crystal, case, method, "min. Cl-Mo interatomic distance, d_min [Å]", Q_Bader of solute Cl [e], "grain boundary expansion relative to the clean boundary, measured along the boundary normal [Å]"
Cl at the Σ5 (310)[001] symmetric tilt boundary in body-centred cubic Mo, "Mo-site substitution, solute areal density 3.19 nm⁻²", r²SCAN, 2.37, -0.83, -0.05